First-principles data

SevenNet-0+D3(BJ) (machine-learned potential) run on ordered Ge0.5Si0.5O2 in R-3m, rhombohedral finished: formation energy = -2.14 eV/atom
SevenNet-l3i5 (machine-learned potential) run on HfZr2Ti2N5 in R-3m finished: formation energy = -1.72 eV/atom
MACE-MPA-0 (machine-learned potential) run on Ta4AlC3 in P63/mmc finished: formation energy = -0.63 eV/atom
SevenNet-0 (machine-learned potential) run on HNNb in Pmn21, orthorhombic finished: formation energy = -0.54 eV/atom
GGA-PBEsol run on ZrSi4CGe4 in Cm finished: formation energy = 0.20 eV/atom
r2SCAN meta-GGA run on ordered Sr0.5Ca0.5RuO3 in Imm2, orthorhombic (remark: doubtful: it includes the strain energy of another functional's geometry) finished: formation energy = -2.07 eV/atom
SevenNet-l3i5+D3(BJ) (machine-learned potential) run on BBaCl2GaO3 in P63/m, hexagonal finished: formation energy = -2.26 eV/atom
GGA-PBE run on SrHgPI in Pmm2 finished: formation energy = -0.76 eV/atom
rev-vdW-DF2 run on Co2PdSi6 in P-3m1, trigonal finished: formation energy = -0.38 eV/atom
MACE-MPA-0 (machine-learned potential) run on Co9NbTiW in P4mm, tetragonal finished: formation energy = -0.17 eV/atom
PBE+U run on Cs2K4Mn2O7 in Pc, monoclinic finished: formation energy = -1.74 eV/atom
DFT-LDA run on ScAlSb2 in P3m1 finished: formation energy = -0.27 eV/atom